formula, symmetry, theory, reflectance (450 nm) [%], reflectance (550 nm) [%], reflectance (633 nm) [%], reflectance (650 nm) [%]
orthorhombic LaAg2Zn5, No. 71, r²SCAN, 62, 71, 72, 72